Simulation summary

When MgZnSi₂O₆ (R3) is calculated with SevenNet-l3i5 (machine-learned potential) (remark: without LO-TO splitting), the highest zone-center phonon is 749 cm-1.
We ran r2SCAN on Ga₆N₅P (P3m1) and found that its density is 5.665 g/cm³, its mean distance to the nearest neighbour is 1.982 Å, its lattice constant a is 3.285 Å, its lattice constant c is 16.29 Å and its mean distance from the Ga site to its first shell of neighbours is 1.982 Å.
When TlYCdN₂ (Pmm2) is calculated with PBEsol, the formation energy is -0.12 eV/atom.
We ran PBEsol on LaBiAl₂O₆ (P4₂/mcm) (at 16 GPa) and found that its volume is 10.0 Å³/atom.
When cuprite Cu₂O is calculated with HSE06, the theoretical band gap is 2.13 eV. As measured, it has a band gap of 2.2 eV (cuprite).
We ran MACE-MPA-0+D3(BJ) (machine-learned potential) on greenockite (CdS) (sheared by +4.5% between the [112̄0] and [0001] axes) and found that its energy relative to the unstrained cell is 1.629 meV/atom and its shear stress is 0.464 GPa.
We ran MACE-MPA-0 (machine-learned potential) on LiNiSn₂ (P3̄m1) and found that its shear modulus (Hill average) is 20.88 GPa, its Young's modulus (Hill average) is 52.82 GPa, its elastic constant C11 is 75.11 GPa, its elastic constant C12 is 33.62 GPa, its elastic constant C13 is 22.20 GPa and its elastic constant C33 is 45.57 GPa.
When CoAu2AgSn4 (P2/m) (+1% uniaxial strain along [010]) is calculated with vdW-DF-C09, the density of states within about 0.2 eV of the Fermi level is 0.580 states/eV per atom and the largest spin moment on one atom is 0.000 μB.
We ran PET-MAD-S 1.6 (machine-learned potential) on ZrTi₂N₃ (P3̄m1) (+3% biaxial strain in (0001), no Poisson relaxation) and found that its energy relative to the unstrained cell is 29.05 meV/atom and its mean in-plane stress, positive in tension is 14.32 GPa.
We ran PBEsol on Ga₂AlN₃ (P3m1) (P3m1 site ordering, fraction of unlike pairs = 17%) and found that its formation energy is -0.92 eV/atom.
We ran PW91 on alumotantite (AlTaO₄) ((010) in-plane biaxial strain of +1.6%) and found that its theoretical smallest direct gap is 3.495 eV.
When MoVSe₄ (Pc) is calculated with PBEsol, the density of states within about 0.4 eV of the Fermi level is 0.740 states/eV per atom, the spin polarisation near the Fermi level is 23.75 % and the largest spin moment on one atom is 1.223 μB.
We ran GFN1-xTB (tight binding) on SnSi₃C₂Ge₂ (Pmm2) (remark: without LO-TO splitting) and found that its highest zone-center phonon is 749 cm-1.
We ran PBEsol on Ca₂PbSn₅ (Pmmm) (sheared by +4.5% between the [100] and [001] axes) and found that its mean distance to the nearest neighbour is 3.255 Å, its shortest distance from Sn to its first shell of neighbours is 3.242 Å and its longest distance from Sn to its first shell of neighbours is 3.453 Å.
We ran SevenNet-0 (machine-learned potential) on ZnIn6SiN8 (P3m1) and found that its volume is 14.7 Å³/atom.
When Cu₆In₃Al₂GaO₁₂ (P3̄1m) ((0001) in-plane biaxial strain of +2%) is calculated with PET-OMat-S (machine-learned potential), the energy relative to the unstrained cell is 6.201 meV/atom and the mean in-plane stress, positive in tension is 3.901 GPa.